DFT results

amorphous oxide of In and Zn in the atomic ratio 5:1, O atom (of a hydroxyl; neighbours In at 2.14 Å (which has 4 O), In at 2.20 Å (5 O), In at 2.58 Å (6 O); H at 1.002 Å; 1.0 Å from the defect) at an O vacancy holding two H (charge +2; as one H on metal and a hydroxyl; the missing O was bonded to 3 In; nearest metals In at 1.9 Å, In at 2.2 Å, In at 2.7 Å, In at 3.1 Å and In at 3.3 Å)
functional: r2SCAN ΔSCF
remark: a learned potential made the glass; without the cell's charged background, about 0.2 eV higher per unit of positive charge
oxygen 1s core-level binding energy minus its mean value in the film without defects: 1.33 eV

alpha-quartz GeO2 in P3121, complex formed by H in an interstitial position and an O vacancy, charge -1, atom: O with 1 H at 0.97 Å, 2 Ge at 2.01 to 2.02 Å and 2 O at 2.52 to 2.53 Å, part of the defect
functional: HSE06 ΔSCF on r2SCAN geometries
remark: such values missed their lab check
O 1s XPS chemical shift relative to the defect-free host: -0.86 eV

amorphous In-Zn oxide (In:Zn = 1:5), O atom (of a hydroxyl; neighbours Zn at 1.93 Å (which has 4 O), Zn at 1.97 Å (4 O); H at 0.982 Å; 0.98 Å from the defect) at interstitial H (charge +1; as a hydroxyl; nearest metals Zn at 2.4 Å, Zn at 2.6 Å, Zn at 2.6 Å, Zn at 2.8 Å and Zn at 2.9 Å)
functional: r2SCAN ΔSCF
remark: a learned potential made the glass; includes a lasting rearrangement of the glass; without the cell's charged background, about 0.2 eV higher per unit of positive charge
oxygen 1s core-level binding energy minus its mean value in the film without defects: 0.77 eV

low-density amorphous structure of InGaZnO4 at 5.24 grams per cubic centimetre, O atom (neighbours Ga at 1.82 Å (which has 4 O), In at 2.16 Å (5 O), In at 2.19 Å (6 O); 3.47 Å from the defect) at an O vacancy with one H 2.3 Å away (charge +1; as H on metal; the missing O was bonded to 1 In, 1 Ga and 1 Zn; the metals nearest to the vacant site are In at 2.1 Å, Zn at 2.4 Å, Ga at 3.3 Å, In at 3.5 Å and Zn at 3.7 Å)
functional: r2SCAN ΔSCF
remark: not checked against measurements; a learned potential made the glass; includes a lasting rearrangement of the glass; without the cell's charged background, about 0.2 eV higher per unit of positive charge
oxygen 1s core-level binding energy minus its mean value in the film without defects: -0.35 eV

rutile (TiO2), Ag-on-Ti substitution, charge -3, atom: O with 2 Ti at 1.82 to 1.85 Å and 1 Ag at 2.27 Å, 2.3 Å from the defect
functional: r2SCAN ΔSCF
remark: such values missed their lab check
O 1s XPS chemical shift relative to the defect-free host: -0.30 eV
O 1s initial-state CLS vs. defect-free bulk: -0.17 eV
final-state contribution to the O 1s core-level shift relative to the perfect crystal: -0.13 eV

m-HfO2, complex formed by a Ca-on-Hf substitution and an Al-on-Hf substitution, charge -3, atom: O with 1 Al at 1.82 Å, 1 Hf at 2.01 Å and 1 Ca at 2.31 Å, 1.8 Å from the defect
functional: r2SCAN ΔSCF
remark: such values missed their lab check
O 1s BE shift referenced to the same crystallographic site in the pristine host: -1.43 eV
O 1s binding energy minus its site-averaged value in the defect-free lattice: -1.67 eV
initial-state component of the oxygen 1s XPS chemical shift, referenced to the same crystallographic site in the defect-free host: -1.60 eV
final-state contribution to the O 1s core-level shift relative to the same site in the perfect crystal: 0.17 eV

amorphous Ga-Zn oxide (Ga:Zn = 5:1), O atom (of a hydroxyl; neighbours Ga at 1.92 Å (which has 5 O), Zn at 2.04 Å (5 O); H at 0.963 Å; 0.96 Å from the defect) at interstitial H (charge -1; as a hydroxyl; nearest metals Zn at 2.5 Å, Ga at 2.5 Å, Ga at 2.5 Å, Ga at 2.6 Å and Ga at 2.8 Å)
functional: r2SCAN ΔSCF
remark: a learned potential made the glass; metals trap two of the electrons; includes a lasting rearrangement of the glass; without the cell's charged background, about 0.2 eV higher per unit of positive charge
oxygen 1s core-level binding energy minus its mean value in the film without defects: 0.82 eV

amorphous 2:1:3 indium-gallium-zinc oxide, O atom (neighbours Zn at 1.95 Å (which has 4 O), Zn at 1.98 Å (4 O), Zn at 1.98 Å (4 O), Zn at 2.04 Å (4 O)), defect-free, quenched sample 4
functional: LAK ΔSCF on r2SCAN geometries
remark: not checked against measurements; a learned potential made the glass
oxygen 1s core-level binding energy minus its mean value in the film without defects: 0.14 eV

amorphous 1:2:1 indium-gallium-zinc oxide, O atom (neighbours Ga at 1.86 Å (which has 4 O), Zn at 1.96 Å (4 O), Ga at 2.02 Å (5 O), In at 2.46 Å (5 O); 2.75 Å from the defect) at an O vacancy holding one H (charge -1; as H on metal; the missing O was bonded to 1 In and 2 Ga; nearest metals Ga at 1.9 Å, In at 2.0 Å, Ga at 2.5 Å, Zn at 2.7 Å and In at 3.1 Å)
functional: r2SCAN ΔSCF
remark: not checked against measurements; a learned potential made the glass; metals trap two of the electrons, and in HSE06 such forms are almost never as stable as charge +1; includes a lasting rearrangement of the glass; without the cell's charged background, about 0.2 eV higher per unit of positive charge
oxygen 1s core-level binding energy minus its mean value in the film without defects: 0.08 eV

monoclinic HfO2(001)/amorphous SiO2 stack, O atom (bonded to 1 H at 0.96 Å, 1 Si at 1.69 Å and 1 Hf at 2.40 Å; bonded to the added H; 1.0 Å into the amorphous SiO2 from the interface) at an O vacancy with added 2 H (charge +4; 0.5 Å into the amorphous SiO2 from the interface) in a stack
functional: HSE06 ΔSCF
remark: atoms' shifts narrowly missed their lab check; one small model of the interface; atoms move off their sites; the passivant doesn't stay bonded at the defect; includes this model's interface dipole
O 1s BE shift vs. the mean BE inside defect-free m-HfO2: 4.57 eV

Ir(111) with a quarter monolayer of O adsorbed at fcc hollows in a (2×2) pattern, O atom (bonded to C; O-C 1.14 Å; one of 4 alike) of intact adsorbed dicobalt hexacarbonyl tert-butylacetylene, coverage 0.98 per nm²
functional: r2SCAN ΔSCF on r2SCAN+rVV10 geometries
remark: not checked against measurements; at best metastable, as a reacted form is lower; a charge-transfer final state, so the main line may lie higher
ΔE_B(O 1s) + Φ(adsorbate-free surface), relative to gaseous Co2(CO)6(HC≡CtBu), O bonded to C: -0.90 eV
final-state (screening) part of the O 1s shift (relative to O bonded to C in gaseous CCTBA, after adding the adsorbate-free surface's work function): -1.87 eV

monoclinic Ga2O3, Se-on-O substitution, charge +2, on the O site with 3 Ga at 1.84 to 1.94 Å, atom: O with 1 Se at 1.86 Å and 2 Ga at 1.94 to 2.13 Å, 1.9 Å from the defect
functional: r2SCAN ΔSCF
remark: such values missed their lab check
O 1s BE shift referenced to the same crystallographic site in the pristine host: 2.04 eV
O 1s binding energy minus its site-averaged value in the defect-free lattice: 1.81 eV
initial-state component of the oxygen 1s XPS chemical shift, referenced to the same crystallographic site in the defect-free host: 2.55 eV
final-state contribution to the O 1s core-level shift relative to the same site in the perfect crystal: -0.51 eV

amorphous Ga-Zn oxide (Ga:Zn = 1:1), O atom (neighbours Ga at 1.82 Å (which has 4 O), Ga at 1.83 Å (4 O), Zn at 2.05 Å (3 O); 2.93 Å from the defect) at an O vacancy holding two H (charge 0; as two H on metals; the missing O was bonded to 2 Ga and 1 Zn; nearest metals Ga at 1.7 Å, Ga at 2.0 Å, Zn at 2.4 Å, Zn at 3.0 Å and Zn at 3.3 Å)
functional: LAK ΔSCF on r2SCAN geometries
remark: not checked against measurements; a learned potential made the glass
oxygen 1s core-level binding energy minus its mean value in the film without defects: 0.37 eV

amorphous oxide of Ga and Zn in the atomic ratio 1:5, O atom (of a hydroxyl; neighbours Ga at 1.91 Å (which has 4 O), Zn at 2.08 Å (4 O), Zn at 2.18 Å (5 O); H at 0.971 Å; 0.97 Å from the defect) at interstitial H (charge -1; as a hydroxyl; nearest metals Ga at 2.4 Å, Zn at 2.6 Å, Zn at 2.7 Å, Zn at 2.8 Å and Zn at 2.8 Å)
functional: r2SCAN ΔSCF
remark: a learned potential made the glass; metals trap two of the electrons, and in HSE06 such forms are almost never as stable as charge +1; includes a lasting rearrangement of the glass; without the cell's charged background, about 0.2 eV higher per unit of positive charge
oxygen 1s core-level binding energy minus its mean value in the film without defects: 1.83 eV

amorphous 1:1:4 indium-gallium-zinc oxide, O atom (neighbours Zn at 1.97 Å (which has 3 O), Ga at 1.97 Å (5 O), Zn at 2.03 Å (4 O), In at 2.19 Å (6 O); 2.66 Å from the defect) at an O vacancy with one H 3.4 Å away (charge -1; as H on metal; the missing O was bonded to 1 Ga and 2 Zn; the metals nearest to the vacant site are Zn at 1.6 Å, Zn at 1.7 Å, Zn at 2.1 Å, Zn at 2.2 Å and Zn at 3.3 Å)
functional: HSE06 ΔSCF on r2SCAN geometries
remark: not checked against measurements; a learned potential made the glass; it may ionize in a larger cell; metals trap two of the electrons, and in HSE06 such forms are almost never as stable as charge +1; includes a lasting rearrangement of the glass; without the cell's charged background, about 0.2 eV higher per unit of positive charge
oxygen 1s core-level binding energy minus its mean value in the film without defects: -0.23 eV

α-cristobalite SiO2(101) with 4.9 Q³ silanols/nm², O atom (in C12H21O5Ti; bonded to O and C; one of 2 alike) of the adsorbed product of the step O-Ti(C5Me5)(OMe)2* + O3 → O-Ti(OMe)2(C5Me5O3)* (earlier: Ti(C5Me5)(OMe)3 binds at O-H and loses OMe as MeOH), coverage 0.61 per nm²
functional: r2SCAN ΔSCF on r2SCAN+rVV10 geometries
remark: not checked against measurements; the product may have lower forms; less sure, as electrons probably drifted into a level that the hole pulls down
O 1s binding energy minus that of O bonded to O in gaseous O3: -2.94 eV
final-state relaxation contribution to the O 1s chemical shift referenced to O bonded to O in the free O3 molecule: -1.93 eV